Simulation summary

MACE-MPA-0+D3(BJ) (machine-learned potential) gives V2Ag3LiK2O8 (space group P-4, #81) (remark: doubtful: it relaxed to a cell whose proportions differ from the given one's by over 8%) a highest zone-centre vibration of the computed cell of 791.1 cm⁻¹ and an energy of mixing from KAg2VO4 and KLi2VO4 in the I-42m structure of 7.045 meV/atom.
PBEsol predicts that Pt3Al2 (space group P63/mmc) has a bulk modulus of 179 GPa.
N12 gives the (101) face of NiGe4 (space group P4/nbm, #125) (3.8 Å thin film) (remark: doubtful) a density of states within about 0.2 eV of the Fermi level of 0.559 states/eV per atom.
PBEsol predicts that Be substituting for O in BaNiO3 (space group P63mc) (4.17% Be) has a lattice constant a of 5.594 Å, a lattice constant c of 4.875 Å, a mean distance from the doped site to its 2 nearest neighbours of 1.417 Å and a change in volume per atom of 2.386 %.
PBEsol predicts that N substituting for S in Na2CdSTe (space group P3m1) (25% N) has a calculated gap between filled and empty levels of 0.107 eV.
HSE06 predicts that WTaN (space group P31m, #157) has a density of states within about 0.4 eV of the Fermi level of 0.340 states/eV per atom.
HSEsol gives Ti4N (space group Pm-3m, #221) a density of states within about 0.4 eV of the Fermi level of 0.726 states/eV per atom.
PBEsol predicts that GaCu7Si2 (space group I4/mmm, #139) has a lowest optical phonon at the zone centre (negative if imaginary) of 53.55 cm⁻¹.
r²SCAN+D3(BJ) predicts that Rh5Ge2Si (space group Pbam, #55) has a density of states within about 0.4 eV of the Fermi level of 0.486 states/eV per atom.
HSE03 gives a sheet of MnTeMoO6 (space group P21212) (2 layers) (remark: not the ground state) a magnetic moment of 0.56 μB/atom.
r2SCAN predicts that a gold substitutional on silicon (Au_Si) in Fe5Si3 (space group P63/mcm, #193) (site fraction 1/12) has a density of states within about 0.4 eV of the Fermi level of 0.580 states/eV per atom, a spin polarisation near the Fermi level of -51.56 %, a net spin moment of the cell of 41.25 μB and a largest spin moment on one atom of 2.910 μB.
HSE06 predicts that a selenium substitutional on oxygen (Se_O) (site 3 of 4) in SnGe3O8 (space group P2/m, #10) (site fraction 1/32) has a substitution energy of 6.13 eV.
r2SCAN gives AuRhSr2C (space group P4/mmm, #123) a lattice constant a of 5.476 Å, a lattice constant c of 3.841 Å, a density of 7.024 g/cm³, a mean distance to the nearest neighbour of 2.532 Å and a mean distance from C to its 2 nearest neighbours of 1.920 Å.
r2SCAN predicts that Cd substituting for Al in Sr2AlO3H (space group I4mm) (1 in 9) has a lattice constant a of 3.793 Å, a lattice constant c of 12.96 Å, a mean distance from the doped site to its 5 nearest neighbours of 2.167 Å and a change in volume per atom of 3.046 %.
PBEsol predicts that a neutral Ru vacancy (site 2 of 2) in Mo3RuIrPt (space group Amm2) (36-atom cell, from the pure elements) has a formation energy of 3.27 eV.
LDA predicts that Ru3Ge (space group P63/mmc, #194) has a volume of 13.4 Å³/atom.